Relaxed structures from a DFT study of the aqueous cleavage of the Si-N bond of SiH-NH at a corner of the cage Si4(NH)6, whose other corners bear H (a cluster model of silicon nitride) by water (helped by H3PO4); 3 further explicit waters

They can include metastable forms and fragments. Learned potentials proposed many of the starting structures.

An intermediate (21 H, 6 N, 8 O, 1 P and 4 Si atoms, singlet), relaxed in B3LYP-D4 in a continuum of water:
40
pbc="F F F"
N -0.658 -2.821 -1.95
Si 0.13 -2.617 -0.436
N 1.61 -1.768 -0.654
Si 1.558 -0.344 -1.609
N 0.749 -0.679 -3.085
Si -0.783 -1.456 -2.988
N -1.802 -0.332 -2.039
Si -1.368 0.451 -0.114
N -0.924 -1.461 0.442
N 0.47 0.782 -0.699
O 0.437 -1.794 3.11
O 1.43 1.447 1.804
P 0.076 1.525 2.492
O -0.032 0.857 3.834
O -1.017 0.948 1.52
O -0.321 3.062 2.698
O 2.811 -0.864 1.906
O -0.491 4.197 0.303
O -1.717 2.04 -0.756
H -0.559 -3.733 -2.399
H 0.278 -3.871 0.315
H 2.197 -1.674 0.187
H 2.856 0.321 -1.784
H 0.965 -0.096 -3.896
H -1.357 -1.766 -4.305
H -1.951 0.54 -2.558
H -2.787 0.117 0.195
H -0.553 -1.386 1.406
H 0.97 1.064 0.18
H 1.337 -1.641 2.752
H -0.351 3.564 1.828
H -2.741 -0.722 -1.897
H 0.38 4.291 -0.112
H 2.369 0.027 1.906
H 0.39 1.655 -1.234
H -0.916 3.421 -0.153
H -1.859 -1.868 0.562
H 3.626 -0.758 2.418
H 0.206 -0.916 3.494
H -2.657 2.259 -0.683
